Calculated properties

Within DFT-HSE06, perovskite FeO3Y(001) surface (10.3 Å film) (remark: doubtful: the run may have ended in a false, metastable or unconverged electronic or spin state) is found to have an E_vac − E_VBM of 4.78 eV.
S_Se (site 1 of 3) in a sheet of GaSe (1 in 18) was studied in DFT-r2SCAN, where its E_vac − E_VBM equals 5.84 eV.
A two-dimensional structure of monoclinic Ga6SSeTe4 (Cm) (2 layers) was studied in HSE06+D3(BJ) (remark: doubtful), where its E_vac − E_VBM equals 5.71 eV.
The (010) surface of K2BF6 (Cm) (10.4 Å film) was studied in DFT-PBEsol, where its E_vac − E_VBM equals 6.79 eV.
Within rSCAN, the (100) surface of GaAl4N5 (I-4) (7.0 Å film) is found to have an E_vac − E_VBM of 5.96 eV.
orthorhombic AlAsInSb(110) surface (Pmn2_1) (15.0 Å film) was studied in DFT-r2SCAN, where its E_vac − E_VBM equals 5.14 eV.
Within r2SCAN+rVV10+SOC, monoclinic CaCuTe3Y(010) surface (P2_1/m) (6.3 Å film) is found to have an E_vac − E_VBM of 4.29 eV.
orthorhombic CLiNS(010) surface (Pnma) (7.3 Å film) was studied in DFT-HSE06 (remark: doubtful: the cells may differ in a second way, such as a distortion that only some of them made, so their differences needn't come from the stated change), where its E_vac − E_VBM equals 7.12 eV.
Within DFT-HSE06, monoclinic Se3YZr(010) surface (P2_1/m) (3.8 Å film) is found to have an E_vac − E_VBM of 4.67 eV.
tetragonal Cd2OSe(110) surface (I-42d) (3.9 Å film) was studied in DFT (LDA), where its E_vac − E_VBM equals 6.01 eV.
Within DFT-r2SCAN, 4H-Ge(10-11) surface (P6_3/mmc) (4.2 Å film, hydrogen-capped) is found to have an E_vac − E_VBM of 5.15 eV.
Within SCAN+rVV10, the (010) surface of CdSiN2 (Pna21) (10.0 Å film) is found to have an E_vac − E_VBM of 5.78 eV.
rhombohedral Na2O6TeTi(11-20) surface (R-3) (8.1 Å film) was studied in HISS, where its E_vac − E_VBM equals 8.49 eV.
Within DFT-HSE06, monoclinic CoO4V(100) surface (C2/m) (16.6 Å film) is found to have an E_vac − E_VBM of 9.54 eV.
monoclinic Cd2MgS5Zn2(010) surface (Cm) (7.9 Å film) was studied in DFT-HSE06, where its E_vac − E_VBM equals 6.79 eV.
The (100) surface of HfTi2SiO8 (Cmm2) (9.6 Å film) was studied in rMS-RPBEl, where its E_vac − E_VBM equals 7.16 eV.